Calculated properties

amorphous InGaZnO4, O atom (bonded to 2 Ga and 1 Zn; 3.66 Å from the defect) at an O vacancy holding one H (charge -1; as H on metal; the missing O was bonded to 1 In and 2 Zn; nearest metals Zn at 1.9 Å, In at 2.2 Å, Zn at 2.4 Å, Ga at 3.0 Å and Zn at 3.5 Å) by r2SCAN (remark: such values missed their lab check; a learned potential made the glass; metals trap two of the electrons, and in HSE06 such forms are almost never as stable as charge +1) → nuclear quadrupole coupling constant C_Q of ¹⁷O 6.09 MHz, EFG tensor asymmetry 0.35
non-crystalline In-Ga oxide of metal composition In:Ga = 3:1, O atom (bonded to 1 In and 2 Ga; 3.15 Å from the defect) at an O vacancy holding one H (charge -1; as H on metal; the missing O was bonded to 3 In and 1 Ga; nearest metals In at 2.0 Å, Ga at 2.1 Å, In at 2.5 Å, In at 3.3 Å and In at 3.6 Å) by r2SCAN (remark: such values missed their lab check; a learned potential made the glass; it may ionize in a larger cell; metals trap two of the electrons, and in HSE06 such forms are almost never as stable as charge +1; includes a lasting rearrangement of the glass) → nuclear quadrupole coupling constant C_Q of ¹⁷O 6.55 MHz, EFG tensor asymmetry 0.23
amorphous In-Ga-Zn oxide (In:Ga:Zn = 4:2:3), O atom (bonded to 3 In and 1 Ga; 2.77 Å from the defect) at an O vacancy holding two H (charge 0; as two H on metals; the missing O was bonded to 4 In; nearest metals In at 2.1 Å, In at 2.2 Å, In at 2.6 Å, In at 2.6 Å and In at 3.3 Å) by r2SCAN (remark: such values missed their lab check; a learned potential made the glass; the sign means little, as η is near 1) → nuclear quadrupole coupling constant C_Q of ¹⁷O 1.71 MHz, EFG tensor asymmetry 0.93
amorphous In-Zn oxide (In:Zn = 1:5), O atom (bonded to 2 In and 2 Zn; 3.08 Å from the defect) at an O vacancy (charge 0; the missing O was bonded to 4 Zn; nearest metals Zn at 1.5 Å, Zn at 1.8 Å, Zn at 2.0 Å, Zn at 2.4 Å and Zn at 3.2 Å) by r2SCAN (remark: such values missed their lab check; a learned potential made the glass; the sign means little, as η is near 1) → nuclear quadrupole coupling constant C_Q of ¹⁷O -2.75 MHz, EFG tensor asymmetry 0.91
non-crystalline In-Zn oxide of metal composition In:Zn = 1:3, O atom (bonded to 1 In and 3 Zn; 3.02 Å from the defect) at an O vacancy holding one H (charge -1; as H on metal; the missing O was bonded to 3 In and 1 Zn; nearest metals In at 1.7 Å, Zn at 2.0 Å, Zn at 2.2 Å, Zn at 2.7 Å and Zn at 3.0 Å) by HSE06 on r²SCAN geometries (remark: such values missed their lab check; a learned potential made the glass; it may ionize in a larger cell; metals trap two of the electrons, and in HSE06 such forms are almost never as stable as charge +1) → nuclear quadrupole coupling constant C_Q of ¹⁷O -2.52 MHz
a-InGaZnO (In:Ga:Zn = 1:3:6), O atom (bonded to 2 In and 2 Zn; 3.16 Å from the defect) at an O vacancy (charge 0; the missing O was bonded to 2 In, 1 Ga and 1 Zn; nearest metals Zn at 1.8 Å, In at 1.8 Å, Ga at 2.3 Å, In at 2.6 Å and Zn at 3.3 Å) by r2SCAN (remark: such values missed their lab check; a learned potential made the glass; it may ionize in a larger cell) → nuclear quadrupole coupling constant C_Q of ¹⁷O -1.22 MHz, EFG tensor asymmetry 0.33
non-crystalline Ga-Zn oxide of metal composition Ga:Zn = 1:2, O atom (bonded to 1 Ga and 3 Zn; 3.60 Å from the defect) at interstitial H (charge -1; as H on metal; nearest metals Zn at 1.6 Å, Zn at 1.8 Å, Ga at 2.8 Å, Ga at 2.9 Å and Ga at 3.1 Å) by LAK on r²SCAN geometries (remark: such values missed their lab check; a learned potential made the glass; usually not the lowest form at this charge) → nuclear quadrupole coupling constant C_Q of ¹⁷O 3.03 MHz
a-InGaZnO (In:Ga:Zn = 2:1:2), O atom (bonded to 3 In and 1 Ga; 3.11 Å from the defect) at an O vacancy (charge 0; the missing O was bonded to 1 In, 1 Ga and 2 Zn; nearest metals Zn at 1.6 Å, Ga at 1.8 Å, Zn at 1.8 Å, In at 2.9 Å and Zn at 3.4 Å) by HSE06 on r²SCAN geometries (remark: such values missed their lab check; a learned potential made the glass) → nuclear quadrupole coupling constant C_Q of ¹⁷O 2.55 MHz
a-InGaZnO (In:Ga:Zn = 3:1:1), O atom (bonded to 2 In and 2 Zn; 3.09 Å from the defect) at interstitial H (charge -1; as H on metal; nearest metals In at 1.8 Å, Zn at 1.9 Å, Ga at 2.7 Å, In at 2.9 Å and In at 3.3 Å) by r2SCAN (remark: such values missed their lab check; a learned potential made the glass; usually not the lowest form at this charge) → nuclear quadrupole coupling constant C_Q of ¹⁷O 3.03 MHz, EFG tensor asymmetry 0.41
a-InGaZnO (In:Ga:Zn = 2:1:1), O atom (bonded to 2 In and 2 Ga; 2.69 Å from the defect) at an O vacancy holding two H (charge 0; as two H on metals; the missing O was bonded to 2 Ga and 1 Zn; nearest metals Ga at 1.9 Å, Zn at 1.9 Å, Ga at 2.2 Å, Ga at 2.8 Å and In at 3.6 Å) by r2SCAN (remark: such values missed their lab check; a learned potential made the glass; includes a lasting rearrangement of the glass; the sign means little, as η is near 1) → nuclear quadrupole coupling constant C_Q of ¹⁷O 1.45 MHz, EFG tensor asymmetry 0.95
a-InGaZnO (In:Ga:Zn = 1:1:4), O atom (bonded to 1 In, 1 Ga and 3 Zn; to 1 In, 1 Ga and 2 Zn without the defect; 3.31 Å from the defect) at interstitial H (charge +1; as a hydroxyl; nearest metals Zn at 2.3 Å, Zn at 2.4 Å, Zn at 2.4 Å, In at 2.5 Å and Zn at 2.6 Å) by r2SCAN (remark: such values missed their lab check; a learned potential made the glass; includes a lasting rearrangement of the glass) → nuclear quadrupole coupling constant C_Q of ¹⁷O -2.12 MHz, EFG tensor asymmetry 0.82
a-InGaZnO (In:Ga:Zn = 3:1:2), O atom (bonded to 2 In and 1 Zn; to 3 In and 1 Zn without the defect; 2.60 Å from the defect) at an O vacancy holding one H (charge +1; as H on metal; the missing O was bonded to 2 In and 1 Ga; nearest metals Ga at 1.8 Å, In at 2.2 Å, In at 2.4 Å, Ga at 3.4 Å and Zn at 3.5 Å) by HSE06 on r²SCAN geometries (remark: such values missed their lab check; a learned potential made the glass) → nuclear quadrupole coupling constant C_Q of ¹⁷O 5.35 MHz